Simulation summary

When NiPdRhS4 (Imma) is calculated with r2SCAN meta-GGA, the volume is 16.7 Å³ per atom.